At the EAM (force field) level, orthorhombic Ta4Zr (space group Fmmm) shows an average volume per atom of 18.9 A^3/atom.

At the r²SCAN level, orthorhombic Zn3CdS2Se2 (space group Pmm2) shows a theoretical band gap Eg of 1.72 eV.

At the GGA-PBEsol level, orthorhombic Ni5PtFeMn (space group Amm2) (+2% strain applied along the [100] axis) shows an average DOS within approximately ±0.2 eV of the Fermi level of 0.749 states/eV per atom, a spin polarization around the Fermi energy of -30.07 %, a maximum local spin moment of 3.290 μB, an E_strain of 2.467 meV atom⁻¹ and an axial stress under uniaxial loading (tensile positive) of 3.564 GPa.

At the HSEsol level, SnSb2Se2Te2 (space group I-4m2) shows a theoretical band gap Eg of 0.00 eV.